Computed values

formula, space group, method, log moment slope with log volume, hydrostatic bulk modulus [GPa]
CaCuP₂O₇, P1̄, r2SCAN, -0.02, 57.9
La₂Sc₄Si₃O₂, I4/mmm, r2SCAN, 0.55, 89.4
Gd₂CBr, P6₃/mmc, r2SCAN, 0.04, 72.6
MgMnInS₄, Imma, r2SCAN, 0.38, 72.7
TiCrAs₂, P3̄m1, r2SCAN, 0.87, 106
MnCoRuAl, F4̄3m, r2SCAN, 1.10, 180
Sr4Rh3Zn, Pmm2, r2SCAN, 1.17, 40.0
Ti₂ZnAl, P4/mmm, r2SCAN, 0.73, 114